{"compound": "La2Ni2Te", "space_group": "P63/mmc, #194", "method": "r2SCAN+rVV10", "K0 [GPa]": 74}
{"compound": "Mn6Fe7", "space_group": "I4/mmm", "method": "r²SCAN", "K0 [GPa]": 107}
{"compound": "Pm4HgSe3", "space_group": "I4/mmm", "method": "r²SCAN", "K0 [GPa]": 73}
{"compound": "zinc silicate-II", "method": "r2SCAN+rVV10", "K0 [GPa]": 151}